Simulation summary

At the r²SCAN+rVV10 level, S2Sb2Te (Pnma) shows a formation energy from the elements of -0.22 eV/atom. According to HSE, HfPt11S24 (R-3) has a calculated bandgap of 1.22 eV. At the r²SCAN level, PdSiZr4 (P4/mcc) shows a net magnetization of 0.00 μ_B/atom. According to r²SCAN+D4, Ta2MoTe6 (C2/m) has a non-dispersion part of the exfoliation energy of 5.5 meV Å⁻². At the r²SCAN level, CaNb2O4 (Pbcm) (remark: no self-trapped carrier was found) shows an electron self-trapping energy of 0.00 eV. According to HSE, CdO5Ti2 (Cmcm) has a formation energy from the elements of -2.65 eV/atom. At the r²SCAN level, Nb4NiGa (P4/mcc) shows a compression modulus of 186 GPa. According to r²SCAN, Al4Li3Ni2 (P-3m1) has a modulus of rigidity (G) of 66 GPa and a Young's modulus of 158 GPa. At the r²SCAN level, InReZr2 (P4/mmm) shows a net magnetization of 0.00 μ_B/atom. At the r²SCAN level, the Cu2Ga3La(11-21) surface (P6/mmm) shows a surface energy of 1.14 J/m². At the r²SCAN level, the (20-1) surface of NiFe2Se4 (C2/m) shows a ΔE_COOH* (r2SCAN) of -0.20 eV, a ΔE_HCOO* (r2SCAN) of -0.34 eV and an adsorption energy of COOH relative to that of HCOO at the r²SCAN level of 0.138 eV. At the r²SCAN, harmonic level, Hf2Fe7 (C2/m) shows a lowest zone-center optical phonon frequency from r2SCAN (imaginary modes shown as negative) of 103 cm^-1, a highest optical phonon frequency at the Gamma point calculated with r2SCAN without LO/TO splitting of 387 cm^-1, a lowest cell-doubling phonon frequency (r2SCAN, negative if imaginary) of 58 cm^-1, a largest-magnitude imaginary frequency in the r2SCAN phonon spectrum (shown as negative, 0 if none) of 0 cm^-1, a maximum phonon wavenumber at the r2SCAN level of 387 cm^-1 and an average phonon frequency ⟨ω⟩ calculated with r2SCAN of 193 cm^-1. According to r²SCAN+rVV10, P2S7 (P2_1/c) has a net magnetization of 0.00 μ_B/atom. At the r²SCAN level, the AlCu2LaNi2(201) surface (Cmmm) (no spin) shows a surface energy of 1.40 J/m². According to r²SCAN+rVV10, In4O12Sn3 (P-1) has a volume per atom of 12.1 Å³ per atom. At the r²SCAN+D4 level, 1T-hafnium diselenide (P-3m1) shows a layer exfoliation energy of 13.8 meV Å⁻² and a non-dispersion part of the exfoliation energy of 4.39 meV Å⁻².